Q: What does r2SCAN molecular dynamics give for the recoil ejection of Hf from the surface of hydroxylated m-HfO₂(1̄11) (terminal OH: 2.3 nm⁻², bridging OH: 2.3 nm⁻²) with 3.1 nm⁻² F replacing OH (kick along the outward normal to the Hf atom, which has 6 Hf-O and 1 Hf-F bonds to the surface and lies 2.01 Å below the highest atom, 1.31 nm² cell at 0 K, one trajectory after a recoil of 24.01 eV)?
A: The rise in potential energy 10.3 fs into the simulation is 1.81 eV, the rise in potential energy 20.8 fs into the simulation is 4.66 eV, the rise in potential energy 32.8 fs into the simulation is 7.36 eV, the rise in potential energy 46.3 fs into the simulation is 10.52 eV, the rise in potential energy 64.3 fs into the simulation is 13.11 eV and the rise in potential energy 86.8 fs into the simulation is 14.25 eV.

Task: estimate the r2SCAN molecular dynamics result for one impact of a neutral 25 eV Br atom on Si(100)-(2×1):Br with one Br per dimer Si atom (incident along the normal, aimed at a point 0.1 Å from the highest Si atom, on a line that passes 0.77 Å from Br 2.1 Å above the top and 0.10 Å from Si at the top, slab at 0 K, depths below the host's highest atom, negative above it) (remark: one trajectory, not a mean).
Answer: rise in potential energy 1.2 fs into the simulation -0.22 eV, rise in potential energy 9.2 fs into the simulation -0.26 eV, rise in potential energy 17.3 fs into the simulation -0.25 eV, rise in potential energy 25.4 fs into the simulation 0.89 eV, rise in potential energy 34.2 fs into the simulation 8.29 eV and rise in potential energy 37.3 fs into the simulation 10.20 eV